Calculated properties

1. SrReH9 (space group P63/mmc): PET-OMat-S+D3(BJ) (machine-learned potential) bulk modulus 38 GPa
2. monoclinic ZrSi3C2Ge2 (space group No. 6): PBE average distance from the Zr site to its first coordination shell 2.354 angstrom